formula & space group & case & functional & remark & result \\
\hline
GeCu$_2$O$_4$ & Fddd & substitutional Li impurity at the Ge site, 1 out of 4 & DFT-HSE06 & not the ground state; doubtful: the cell isn't fully relaxed & density of states within about 0.4 eV of the Fermi level 0.092 states/eV per atom; spin polarisation near the Fermi level -88.45 %; net spin moment of the cell 11 μB; largest spin moment on one atom 0.868 μB \\
PtNiCu2 & I4/mmm & Co substituting for Ni, 1 in 8 & vdW-DF-C09 & - & density of states within about 0.4 eV of the Fermi level 1.292 states/eV per atom; largest spin moment on one atom 1.766 μB \\
Au$_3$Cu$_5$ & Cmmm & neutral Cu monovacancy (site 1 of 3), calculated in a cell of 32 atoms & HSE12 & - & density of states within about 0.4 eV of the Fermi level 0.204 states/eV per atom \\
TiAl3 & I4/mmm & Sc substituting for Al (site 2 of 5), 8.33% Sc & DFT (LDA) & - & density of states within about 0.4 eV of the Fermi level 0.546 states/eV per atom \\